NbSiC2 (space group P3m1), substitutional phosphorus on the carbon site (P_C) (site 5 of 6), substituted fraction x = 1/18
functional: PBE
D(E) averaged from about 0.4 eV below to about 0.4 eV above EF: 0.196 states/eV per atom